Task: estimate the SevenNet-0 (machine-learned potential) result for PdInNiSn2 (P3m1, #156) (on the lattice of PdAuNiSn2).
Answer: lowest optical-branch frequency at the BZ center (negative for an imaginary mode) 58.16 1/cm